First-principles data

With DFT (r2SCAN), we obtain for HfTiGe2O8 in Imm2, orthorhombic (+1.5% biaxial strain in the (001) plane, other dimensions held) (remark: doubtful: two programs disagree under PBEsol) an E(ε) − E(0) of 6.438 meV atom⁻¹.
Calculations on Ni8Zn in I4/mmm (+1% uniaxial strain along [110]) with PET-OMat-S (machine-learned potential) yield an E(ε) − E(0) of 0.469 meV atom⁻¹ and a uniaxial stress (tension positive) of 1.380 GPa.
With SevenNet-l3i5 (machine-learned potential), we obtain for Hf2InTe4 in P2/m (+1% uniaxial strain along [010]) an E(ε) − E(0) of 0.393 meV atom⁻¹ and a uniaxial stress (tension positive) of 0.363 GPa.
Calculations on CsInMo2O8 in P-3m1, trigonal (-2.4% uniaxial strain along [11-20]) with DFT (PBEsol) yield an E(ε) − E(0) of 2.153 meV atom⁻¹ and a uniaxial stress (tension positive) of -1.306 GPa.
Calculations on Ru3Ir4Co in Amm2, orthorhombic (+1.5% uniaxial strain along [100]) with MACE-MPA-0 (machine-learned potential) yield an E(ε) − E(0) of 4.074 meV atom⁻¹ and a uniaxial stress (tension positive) of 6.284 GPa.
With PET-OMAD-S+D3(BJ) (machine-learned potential), we obtain for Cs2HI in P4/mbm (+1% biaxial strain in the (001) plane) an E(ε) − E(0) of 0.581 meV atom⁻¹ and an average in-plane normal stress (+ tensile, − compressive) of 0.246 GPa.
Calculations on Cr8Co in I4/mmm, tetragonal (+1.5% biaxial strain in the (001) plane) with MACE-MPA-0 (machine-learned potential) yield an E(ε) − E(0) of 6.324 meV atom⁻¹ and an average in-plane normal stress (+ tensile, − compressive) of 5.771 GPa.
Calculations on FeRu3Al12 in Amm2, orthorhombic (-2.25% biaxial strain in the (001) plane, other dimensions held) with SevenNet-0 (machine-learned potential) yield an E(ε) − E(0) of 10.62 meV atom⁻¹ and an average in-plane normal stress (+ tensile, − compressive) of -4.988 GPa.
With OFR2, we obtain for Sr2PtCoSi2 in P-4m2, tetragonal (+1.6% biaxial strain in the (001) plane) (remark: doubtful) an E(ε) − E(0) of 4.015 meV atom⁻¹.
With DFT (PBEsol), we obtain for BiAlB2O6 in C2, monoclinic (+2.25% shear strain between [100] and [010]) an E(ε) − E(0) of 0.700 meV atom⁻¹ and a shearing stress of 0.705 GPa.
With SevenNet-l3i5 (machine-learned potential), we obtain for Rb2MnBr4 in Fmmm, orthorhombic (+2% uniaxial strain along [001]) an E(ε) − E(0) of 1.045 meV atom⁻¹ and a uniaxial stress (tension positive) of 0.453 GPa.
Calculations on YTeF in P63/mmc (+3.6% uniaxial strain along [11-20]) with DFT (PBEsol) yield an E(ε) − E(0) of 6.834 meV atom⁻¹ and a uniaxial stress (tension positive) of 2.541 GPa.
With MACE-MPA-0 (machine-learned potential), we obtain for SrO4 in C2/c, monoclinic (+2.4% shear strain between [100] and [010]) (remark: doubtful: it relaxed to a cell whose proportions differ from the given one's by over 8%) an E(ε) − E(0) of 0.226 meV atom⁻¹ and a shearing stress of 0.236 GPa.
With rigid-ion Morse (force field), we obtain for theta-Al2O3 (+2.4% uniaxial strain along [100]) an E(ε) − E(0) of 2.357 meV atom⁻¹ and a uniaxial stress (tension positive) of 3.658 GPa.
Calculations on AuAgCl6 in P312, trigonal (+2.25% biaxial strain in the (0001) plane) with DFT (r2SCAN) yield an E(ε) − E(0) of 2.886 meV atom⁻¹ and an average in-plane normal stress (+ tensile, − compressive) of 0.980 GPa.
Calculations on W2VSnS8 in Imm2, orthorhombic (-0.75% biaxial strain in the (010) plane) with HSE06+D3(BJ) yield an E(ε) − E(0) of 1.431 meV atom⁻¹ and an average in-plane normal stress (+ tensile, − compressive) of -1.672 GPa.